First-principles data

PBEsol gives cubic Co3GaC [Pm-3m, #221] a polycrystalline longitudinal sound velocity of 6.930 km s⁻¹, a v_t (polycrystal) of 3.686 km s⁻¹ and a θ_D from the mean sound velocity of 568.8 K.

MACE-MPA-0 (machine-learned potential) gives cubic Pb7SnS8 [Fm-3m, #225] a polycrystalline longitudinal sound velocity of 3.448 km s⁻¹, a v_t (polycrystal) of 1.877 km s⁻¹ and a θ_D from the mean sound velocity of 207.8 K.

PET-MAD-S 1.6 (machine-learned potential) gives cubic TaIr7 [Fm-3m, #225] a polycrystalline longitudinal sound velocity of 5.055 km s⁻¹, a v_t (polycrystal) of 3.069 km s⁻¹ and a θ_D from the mean sound velocity of 412.7 K.

HSE06 predicts that orthorhombic Fe4Ni3Mn [Pmmm, #47] (remark: doubtful: it relaxed to a cell whose proportions differ from the given one's by over 8%) has a polycrystalline longitudinal sound velocity of 5.401 km s⁻¹, a v_t (polycrystal) of 2.775 km s⁻¹ and a θ_D from the mean sound velocity of 399.8 K.

MACE-MPA-0 (machine-learned potential) predicts that SrPbO3 [Pm-3m] has a polycrystalline longitudinal sound velocity of 5.100 km s⁻¹, a v_t (polycrystal) of 2.820 km s⁻¹ and a θ_D from the mean sound velocity of 373.1 K.

MACE-MPA-0 (machine-learned potential) predicts that RhCoHgAl [F-43m] has a polycrystalline longitudinal sound velocity of 4.489 km s⁻¹, a v_t (polycrystal) of 1.869 km s⁻¹ and a θ_D from the mean sound velocity of 255.7 K.

PET-OMat-S (machine-learned potential) predicts that Y2MnS4 [Fd-3m] has a polycrystalline longitudinal sound velocity of 5.252 km s⁻¹, a v_t (polycrystal) of 2.629 km s⁻¹ and a θ_D from the mean sound velocity of 303.0 K.

PBEsol predicts that Sc6IrCo5 [Cmmm] has a polycrystalline longitudinal sound velocity of 5.544 km s⁻¹, a v_t (polycrystal) of 2.934 km s⁻¹ and a θ_D from the mean sound velocity of 397.3 K.

EAM (force field) gives C15 TiCo2 [Fd-3m, #227] a polycrystalline longitudinal sound velocity of 5.960 km s⁻¹, a v_t (polycrystal) of 3.108 km s⁻¹ and a θ_D from the mean sound velocity of 439.1 K.

PBEsol gives cubic NbCr3C4 [Pm-3m, #221] a polycrystalline longitudinal sound velocity of 7.953 km s⁻¹, a v_t (polycrystal) of 4.548 km s⁻¹ and a θ_D from the mean sound velocity of 719.4 K.

MACE-MPA-0 (machine-learned potential) predicts that cubic Ba2AlSbO6 [Fm-3m, #225] has a polycrystalline longitudinal sound velocity of 6.203 km s⁻¹, a v_t (polycrystal) of 3.523 km s⁻¹ and a θ_D from the mean sound velocity of 493.9 K.

PET-OMat-S (machine-learned potential) gives cubic Pb2CoWO6 (lead cobalt tungstate) [Fm-3m, #225] a polycrystalline longitudinal sound velocity of 4.624 km s⁻¹, a v_t (polycrystal) of 2.248 km s⁻¹ and a θ_D from the mean sound velocity of 318.1 K.

PET-OMat-S (machine-learned potential) gives cubic FeNiSn [F-43m, #216] a polycrystalline longitudinal sound velocity of 4.455 km s⁻¹, a v_t (polycrystal) of 2.037 km s⁻¹ and a θ_D from the mean sound velocity of 267.4 K.

PBEsol gives NaHgPbSb [F-43m] a polycrystalline longitudinal sound velocity of 2.478 km s⁻¹, a v_t (polycrystal) of 1.096 km s⁻¹ and a θ_D from the mean sound velocity of 122.3 K.

SevenNet-l3i5 (machine-learned potential) predicts that cubic Sr2UZnO6 [Fm-3m, #225] has a polycrystalline longitudinal sound velocity of 5.063 km s⁻¹, a v_t (polycrystal) of 2.529 km s⁻¹ and a θ_D from the mean sound velocity of 347.1 K.

HSE06 predicts that tetragonal RuMn [P4/mmm, #123] (remark: doubtful: it relaxed to a cell whose proportions differ from the given one's by over 8%) has a polycrystalline longitudinal sound velocity of 4.784 km s⁻¹, a v_t (polycrystal) of 2.233 km s⁻¹ and a θ_D from the mean sound velocity of 304.1 K.

r²SCAN predicts that orthorhombic In3GaP3Sb [Amm2, #38] has a polycrystalline longitudinal sound velocity of 4.706 km s⁻¹, a v_t (polycrystal) of 2.628 km s⁻¹ and a θ_D from the mean sound velocity of 292.3 K.

MACE-MPA-0 (machine-learned potential) predicts that Nb4Mn4Ni4GaSi3 [P-43m] has a polycrystalline longitudinal sound velocity of 5.366 km s⁻¹, a v_t (polycrystal) of 2.312 km s⁻¹ and a θ_D from the mean sound velocity of 330.6 K.

MEAM (force field) gives cubic VPt3 [Pm-3m, #221] a polycrystalline longitudinal sound velocity of 4.639 km s⁻¹, a v_t (polycrystal) of 2.123 km s⁻¹ and a θ_D from the mean sound velocity of 292.5 K.

PBEsol gives cubic CuSn2 [Fm-3m, #225] (on the lattice of IrSn2) a polycrystalline longitudinal sound velocity of 3.553 km s⁻¹, a v_t (polycrystal) of 1.282 km s⁻¹ and a θ_D from the mean sound velocity of 156.3 K.

PBEsol predicts that orthorhombic Fe3Co2PtNi2 [Fmmm, #69] has a polycrystalline longitudinal sound velocity of 5.823 km s⁻¹, a v_t (polycrystal) of 3.134 km s⁻¹ and a θ_D from the mean sound velocity of 462.4 K.

EAM (force field) predicts that TiTa3 [Fm-3m] has a polycrystalline longitudinal sound velocity of 4.186 km s⁻¹, a v_t (polycrystal) of 2.082 km s⁻¹ and a θ_D from the mean sound velocity of 265.9 K.

LDA predicts that cubic Ca6SnSiNF [F-43m, #216] has a polycrystalline longitudinal sound velocity of 6.116 km s⁻¹, a v_t (polycrystal) of 3.826 km s⁻¹ and a θ_D from the mean sound velocity of 454.6 K.

PBEsol gives cubic ScSb (scandium antimonide) [P2_13, #198] a polycrystalline longitudinal sound velocity of 4.608 km s⁻¹, a v_t (polycrystal) of 2.552 km s⁻¹ and a θ_D from the mean sound velocity of 298.6 K.

SevenNet-0 (machine-learned potential) predicts that cubic NbSTe [F-43m, #216] (on the lattice of PtSTe) has a polycrystalline longitudinal sound velocity of 2.989 km s⁻¹, a v_t (polycrystal) of 1.223 km s⁻¹ and a θ_D from the mean sound velocity of 142.0 K.

PBEsol predicts that orthorhombic Na2MnS2 [Ibam, #72] (on the lattice of Na2CoS2) has a polycrystalline longitudinal sound velocity of 4.534 km s⁻¹, a v_t (polycrystal) of 2.092 km s⁻¹ and a θ_D from the mean sound velocity of 261.8 K.

MACE-MPA-0 (machine-learned potential) gives Mg6PbO8 [Fm-3m] a polycrystalline longitudinal sound velocity of 6.768 km s⁻¹, a v_t (polycrystal) of 3.963 km s⁻¹ and a θ_D from the mean sound velocity of 587.3 K.

PET-MAD-S 1.6 (machine-learned potential) predicts that cubic IrPb2 [Fm-3m, #225] has a polycrystalline longitudinal sound velocity of 3.035 km s⁻¹, a v_t (polycrystal) of 1.449 km s⁻¹ and a θ_D from the mean sound velocity of 167.2 K.

PET-OMat-S (machine-learned potential) gives Cd3GeTe4 [Pm-3m] a polycrystalline longitudinal sound velocity of 3.399 km s⁻¹, a v_t (polycrystal) of 1.840 km s⁻¹ and a θ_D from the mean sound velocity of 200.3 K.

PBEsol predicts that monoclinic FeCo3Pt [P2_1/m, #11] has a polycrystalline longitudinal sound velocity of 5.415 km s⁻¹, a v_t (polycrystal) of 2.827 km s⁻¹ and a θ_D from the mean sound velocity of 415.2 K.

PBEsol predicts that tetragonal CoRh6Ag [P4/mmm, #123] (remark: not the ground state) has a polycrystalline longitudinal sound velocity of 5.810 km s⁻¹, a v_t (polycrystal) of 3.114 km s⁻¹ and a θ_D from the mean sound velocity of 434.1 K.

PET-OMat-S (machine-learned potential) predicts that full-Heusler ZrCo2Ga [Fm-3m] has a polycrystalline longitudinal sound velocity of 5.438 km s⁻¹, a v_t (polycrystal) of 2.877 km s⁻¹ and a θ_D from the mean sound velocity of 398.0 K.